First-principles data

HSE06+D3(BJ) gives OsOBr2 in Immm (on the lattice of OsOCl2) a density of states within about 0.2 eV of the Fermi level of 0.179 states/eV per atom and a mean Fermi velocity of 9.907 10⁵ m/s.

LDA gives Ca2MoInN in P4/mmm a density of states within about 0.2 eV of the Fermi level of 0.991 states/eV per atom, a spin polarisation near the Fermi level of -16.99 % and a largest spin moment on one atom of 0.340 μB.

HISS predicts that SrAu4P2 in R-3m has a density of states within about 0.2 eV of the Fermi level of 0.101 states/eV per atom.

HSE06 gives Nb2MoCo in P4/mmm (uniaxial strain ε = +2.4% along [001]) a density of states within about 0.2 eV of the Fermi level of 0.524 states/eV per atom, a spin polarisation near the Fermi level of 48.52 %, a largest spin moment on one atom of 1.901 μB, an energy relative to the unstrained cell of 7.988 meV/atom and a uniaxial stress, positive in tension of 6.370 GPa.

optB86b-vdW gives Mo2Al3 in C2/m a density of states within about 0.2 eV of the Fermi level of 0.658 states/eV per atom.

PBEsol gives CuSn5 in Cmmm a density of states within about 0.2 eV of the Fermi level of 0.488 states/eV per atom.

HSE06 gives Zr2WTiSi4 in Pm a density of states within about 0.2 eV of the Fermi level of 0.362 states/eV per atom.

N12 predicts that SnGePAs in R3m has a density of states within about 0.2 eV of the Fermi level of 0.359 states/eV per atom and a mean Fermi velocity of 7.488 10⁵ m/s.

PBEsol+D3(BJ) predicts that Al3Ge in Pm-3m has a density of states within about 0.2 eV of the Fermi level of 0.432 states/eV per atom.

LDA gives BaPdLi2 in R-3m a density of states within about 0.2 eV of the Fermi level of 0.639 states/eV per atom and a mean Fermi velocity of 3.154 10⁵ m/s.

r2SCAN+SOC gives GeNb3C3Sn in Pmm2 (+1% isotropic strain within the (001) plane) a density of states within about 0.2 eV of the Fermi level of 0.467 states/eV per atom.

vdW-DF2 gives ZnIr2Sn2 in P-3m1 (on the lattice of MgIr2Sn2) a density of states within about 0.2 eV of the Fermi level of 0.569 states/eV per atom.

r2SCAN+SOC predicts that ordered ZnSe0.5Te0.5 in R-3m has a density of states within about 0.2 eV of the Fermi level of 0.273 states/eV per atom.

LDA gives Si4CGe3 in P-4m2 a density of states within about 0.2 eV of the Fermi level of 0.065 states/eV per atom.

HSE06 gives ScTi2Al4 in I4/mmm a density of states within about 0.2 eV of the Fermi level of 0.601 states/eV per atom, a shear modulus (Hill average) of 75.92 GPa, a Young's modulus (Hill average) of 184.1 GPa, an elastic constant C11 of 179.4 GPa, an elastic constant C12 of 82.85 GPa and an elastic constant C13 of 60.24 GPa.

rMS-RPBEl predicts that Ir2Si in P-62m has a density of states within about 0.2 eV of the Fermi level of 0.875 states/eV per atom.

WC predicts that Cu3Si2 in C2/m (on the lattice of Cu3Ga2) has a density of states within about 0.2 eV of the Fermi level of 0.314 states/eV per atom.

PBEsol predicts that Cu3InSb2 in I4/mmm has a density of states within about 0.2 eV of the Fermi level of 0.384 states/eV per atom.

HSE06 gives Au2NiGa in P4/mmm (lattice fixed to that of Ir2NiGa) a density of states within about 0.2 eV of the Fermi level of 0.257 states/eV per atom and a largest spin moment on one atom of 0.125 μB.

r²SCAN predicts that Au2AgZn4 in R-3m has a density of states within about 0.2 eV of the Fermi level of 0.259 states/eV per atom.

PBEsol gives MgLaY in Cmcm a density of states within about 0.2 eV of the Fermi level of 1.083 states/eV per atom, a shear modulus (Hill average) of 20.57 GPa, a Young's modulus (Hill average) of 51.96 GPa, a Drude plasma energy (mean over directions) of 2.977 eV, a resistivity times mean free path, ρλ (mean over directions) of 16.62 10⁻¹⁶ Ω m² and a Poisson's ratio (Hill average) of 0.263.

PBEsol gives NbMoPd in P4/nmm a density of states within about 0.2 eV of the Fermi level of 0.683 states/eV per atom.

LDA gives RuCoNiAl3 in P4mm (-1% isotropic strain within the (001) plane) a density of states within about 0.2 eV of the Fermi level of 0.393 states/eV per atom, an energy relative to the unstrained cell of 2.668 meV/atom and a mean in-plane stress, positive in tension of -3.658 GPa.

SOGGA gives BaSrPt2Ge6 in Amm2 (-1.5% uniaxial strain along [001], other dimensions held) a density of states within about 0.2 eV of the Fermi level of 0.316 states/eV per atom.